r2SCAN+rVV10 gives lithium and niobium co-doped GaN, rocksalt phase, at 8.33% and 8.33% of the cation sites, respectively (0 GPa, Ga40Li4Nb4N48 quasirandom supercell, single configuration) a volume per cation site of 19.07 Å³.
r2SCAN meta-GGA gives Mg substituting for Si (Mg_Si) in beta-Si3N4 [P6_3/m, no. 176] (charge 0, Cs symmetry, atom: the defect's Mg, with 4 N as neighbours) (remark: a nearby empty level may soften the modes too much) a single-atom (Einstein) wavenumber (stiffest axis, with all other atoms held) of 488 cm-1, a single-atom (Einstein) wavenumber (middle axis, with all other atoms held) of 434 cm-1 and a single-atom (Einstein) wavenumber (softest axis, with all other atoms held) of 383 cm-1.